Task: estimate the r2SCAN+rVV10 result for the etch step (*NH)2(*O)SiF + HF(g) + H2O(g) → (*NH)2SiF2 + *OH + H2O(g) (HF breaking the Si-O back bond, with H2O as the proton's relay; NH in place of two of the site's O neighbours) on α-cristobalite SiO2(101) with 4.9 single silanols per nm² (1.63 nm² cell) (remark: this method missed its lab check on barriers; a lower path may exist).
Answer: Ea (from the adsorbed state) 1.86 eV, transition state energy ETS referenced to the free reactants 0.51 eV and activation energy of the reverse reaction starting from the adsorbed products 1.39 eV

Q: What does r2SCAN+rVV10 give for the etch step (*Ge)Ge(OH)3 + H2O(g) → *GeH + Ge(OH)4(g) (H2O breaking the last Ge-Ge back bond) on H-Ge(111) surface with each top Ge atom singly terminated (periodic slab with a lateral area of 1.25 nm²) (remark: this method missed its lab check on barriers)?
A: The Ea (from the adsorbed state) is 1.78 eV, the transition state energy ETS referenced to the free reactants is 1.25 eV and the activation energy of the reverse reaction starting from the adsorbed products is 1.15 eV.

Task: estimate the HSE06-D3(BJ)//r2SCAN+rVV10 result for the reaction GeH3SiH3(g) → GeH2SiH3* + H* (dissociative adsorption) at neighbouring atoms of two dimers in one row (bare Si and bare Si) on clean 2×1-reconstructed Si(001) (periodic cell with a 2.36 nm² cross section) (remark: r2SCAN+rVV10 missed its lab check on barriers).
Answer: activation energy Ea measured from the adsorbed state 0.35 eV, transition state energy ETS referenced to the non-interacting reactants -0.56 eV, reverse barrier height 1.87 eV and overall ΔE‡ (greatest rise from any state to any that follows it) 0.35 eV

Task: estimate the HSE06-D3(BJ)//r2SCAN+rVV10 with a ωB97M-V cluster correction result for the etch step (*N)2(*NH)SiCl + HF(g) → (*N)2SiClF···*NH2 (HF adding across the Si-N back bond (to *NH)) on β-Si3N4(0001) with a mixed termination of 6.0 NH2 nm⁻² and 6.0 NH nm⁻² (periodic slab with a lateral area of 1.50 nm²) (remark: r2SCAN+rVV10 missed its lab check on barriers; a higher saddle may lie on the way).
Answer: Ea (from the adsorbed state) 1.71 eV